Computed values

KRhSe2 in P-3m1 by PET-OMat-S (machine-learned potential) => lowest ω_opt(Γ) (< 0 if imaginary) 90.87 cm^-1
hexagonal Zr3Sn in P6_3/mmc, #194 by r2SCAN meta-GGA => lowest ω_opt(Γ) (< 0 if imaginary) 48.10 cm^-1
trigonal Ta4WC2N3 in P3m1, #156 by DFT (PBEsol) => lowest ω_opt(Γ) (< 0 if imaginary) 83.47 cm^-1, ab-plane electron-phonon resistivity at room temperature 15.91 uOhm cm, phonon contribution to the c-axis resistivity at room temperature 404.6 uOhm cm, dimensionless electron–phonon coupling λel-ph 0.219, electron MFP at room temperature 9.568 nm
triclinic PbCuAgGeS3Se in P1, #1 by PET-OMat-S (machine-learned potential) => lowest ω_opt(Γ) (< 0 if imaginary) 23.06 cm^-1